Within r2SCAN+rVV10, an unsupported 4-cation-layer (100) slab cleaved from ferroelectric o-HfO2 (Pca21) (polar axis along c, in-plane lattice parameters relaxed, areas refer to the as-cut cell, clean surfaces) (remark: this method missed its lab check; the film left that phase as it relaxed, and what it became depends on the search) is found to have a percent change in the distance between cation planes 1 and 2 with respect to the bulk (counting inward from each surface and averaging the two) of -6.8 % and a percent change in the distance between cation planes 2 and 3 with respect to the bulk (counting inward from each surface and averaging the two) of 5.2 %.